Simulation summary

Formula & Case & Theory & Remark & Transition level below conduction band (0/-2) [eV] & Transition level above valence band (0/-2) [eV] \\
\hline
O interstitial in low-density amorphous InGaZnO$_4$ (5.24 g/cm³) & at a site where it rests at charge 0 as a peroxide ion, with O bonded to Ga at 1.99 Å, In at 2.21 Å, and O bonded to Zn at 2.07 Å, In at 2.25 Å, Zn at 2.29 Å & HISS & a learned potential made the glass; not checked against measurements, and a related check on crystals missed; one site in one model; includes a lasting rearrangement of the glass & 1.54 & 1.84 \\